At the scalar-relativistic ωB97M-V level, an isolated pair of neutral W and Pt atoms (lowest electronic state found, classical scattering by the repulsive part of the potential, by centre-of-mass energy) (remark: not checked against measurements) shows a momentum-transfer cross section at 100 eV of 5.25 Å², a momentum-transfer cross section at 300 eV of 3.60 Å², a momentum-transfer cross section at 1000 eV of 2.19 Å² and a momentum-transfer cross section at 3000 eV of 1.30 Å².

According to scalar-relativistic LDA, an isolated neutral Be–Hg atom pair (lowest electronic state found, classical scattering, repulsive part of the potential, vs. center-of-mass energy) (remark: not checked against measurements) has a momentum-transfer cross section at 100 eV of 2.60 Å², a momentum-transfer cross section at 300 eV of 1.46 Å², a momentum-transfer cross section at 1000 eV of 0.669 Å² and a momentum-transfer cross section at 3000 eV of 0.294 Å².

At the scalar-relativistic r2SCAN level, an isolated neutral Y–Tl atom pair (lowest electronic state found, classical scattering, repulsive part of the potential, vs. center-of-mass energy) (remark: not checked against measurements) shows a momentum-transfer cross section at 100 eV of 5.64 Å², a momentum-transfer cross section at 300 eV of 3.56 Å², a momentum-transfer cross section at 1000 eV of 2.04 Å² and a momentum-transfer cross section at 3000 eV of 1.12 Å².

According to scalar-relativistic PBE0, an isolated neutral Fe–Pd atom pair (lowest electronic state found, classical scattering, repulsive part of the potential, vs. center-of-mass energy) (remark: not checked against measurements) has a momentum-transfer cross section at 100 eV of 3.87 Å², a momentum-transfer cross section at 300 eV of 2.44 Å², a momentum-transfer cross section at 1000 eV of 1.38 Å² and a momentum-transfer cross section at 3000 eV of 0.745 Å².

At the scalar-relativistic PBE0 level, an isolated pair of neutral Y and Ru atoms (lowest electronic state found, classical scattering by the repulsive part of the potential, by centre-of-mass energy) (remark: not checked against measurements) shows a momentum-transfer cross section at 100 eV of 4.42 Å², a momentum-transfer cross section at 300 eV of 2.98 Å², a momentum-transfer cross section at 1000 eV of 1.72 Å² and a momentum-transfer cross section at 3000 eV of 0.902 Å².

According to scalar-relativistic ωB97M-V, an isolated pair of neutral B and Na atoms (lowest electronic state found, classical scattering by the repulsive part of the potential, by centre-of-mass energy) (remark: not checked against measurements) has a momentum-transfer cross section at 100 eV of 1.43 Å², a momentum-transfer cross section at 300 eV of 0.721 Å², a momentum-transfer cross section at 1000 eV of 0.273 Å² and a momentum-transfer cross section at 3000 eV of 0.0877 Å².

According to scalar-relativistic ωB97M-V, an isolated neutral B–I atom pair (lowest electronic state found, classical scattering, repulsive part of the potential, vs. center-of-mass energy) (remark: not checked against measurements) has a momentum-transfer cross section at 100 eV of 2.96 Å², a momentum-transfer cross section at 300 eV of 1.60 Å², a momentum-transfer cross section at 1000 eV of 0.725 Å² and a momentum-transfer cross section at 3000 eV of 0.303 Å².

At the scalar-relativistic MP2 level, an isolated neutral B–Sr atom pair (lowest electronic state found, classical scattering, repulsive part of the potential, vs. center-of-mass energy) (remark: not checked against measurements) shows a momentum-transfer cross section at 100 eV of 2.53 Å², a momentum-transfer cross section at 300 eV of 1.36 Å², a momentum-transfer cross section at 1000 eV of 0.591 Å² and a momentum-transfer cross section at 3000 eV of 0.242 Å².

According to scalar-relativistic PBE0, an isolated neutral Ar–La atom pair (lowest electronic state found, classical scattering, repulsive part of the potential, vs. center-of-mass energy) (remark: not checked against measurements) has a momentum-transfer cross section at 100 eV of 4.94 Å², a momentum-transfer cross section at 300 eV of 2.90 Å², a momentum-transfer cross section at 1000 eV of 1.43 Å² and a momentum-transfer cross section at 3000 eV of 0.702 Å².

At the scalar-relativistic MP2 level, an isolated neutral Sc–Pt atom pair (lowest electronic state found, classical scattering, repulsive part of the potential, vs. center-of-mass energy) (remark: not checked against measurements; far from CCSD(T), as second order isn't enough) shows a momentum-transfer cross section at 100 eV of 4.12 Å².

At the scalar-relativistic MP2 level, an isolated neutral Mn–Tl atom pair (lowest electronic state found, classical scattering, repulsive part of the potential, vs. center-of-mass energy) (remark: not checked against measurements) shows a momentum-transfer cross section at 100 eV of 4.82 Å² and a momentum-transfer cross section at 300 eV of 2.96 Å².

According to scalar-relativistic ωB97M-V, an isolated neutral Ga–Mo atom pair (lowest electronic state found, classical scattering, repulsive part of the potential, vs. center-of-mass energy) (remark: not checked against measurements) has a momentum-transfer cross section at 100 eV of 4.27 Å², a momentum-transfer cross section at 300 eV of 2.64 Å², a momentum-transfer cross section at 1000 eV of 1.43 Å² and a momentum-transfer cross section at 3000 eV of 0.777 Å².

According to scalar-relativistic Hartree-Fock, an isolated neutral Ar–Zn atom pair (lowest electronic state found, classical scattering, repulsive part of the potential, vs. center-of-mass energy) (remark: not checked against measurements) has a momentum-transfer cross section at 100 eV of 3.42 Å², a momentum-transfer cross section at 300 eV of 1.94 Å², a momentum-transfer cross section at 1000 eV of 1.01 Å² and a momentum-transfer cross section at 3000 eV of 0.488 Å².

According to scalar-relativistic Hartree-Fock, an isolated neutral Se–Br atom pair (lowest electronic state found, classical scattering, repulsive part of the potential, vs. center-of-mass energy) (remark: not checked against measurements) has a momentum-transfer cross section at 100 eV of 4.43 Å², a momentum-transfer cross section at 300 eV of 2.67 Å², a momentum-transfer cross section at 1000 eV of 1.44 Å² and a momentum-transfer cross section at 3000 eV of 0.751 Å².

According to scalar-relativistic MP2, an isolated neutral S–Tc atom pair (lowest electronic state found, classical scattering, repulsive part of the potential, vs. center-of-mass energy) (remark: not checked against measurements) has a momentum-transfer cross section at 100 eV of 3.71 Å², a momentum-transfer cross section at 300 eV of 2.34 Å², a momentum-transfer cross section at 1000 eV of 1.19 Å² and a momentum-transfer cross section at 3000 eV of 0.575 Å².

At the scalar-relativistic CCSD(T) level, an isolated pair of neutral H and Ba atoms (lowest electronic state found, classical scattering by the repulsive part of the potential, by centre-of-mass energy) (remark: not checked against measurements) shows a momentum-transfer cross section at 100 eV of 1.42 Å² and a momentum-transfer cross section at 300 eV of 0.632 Å².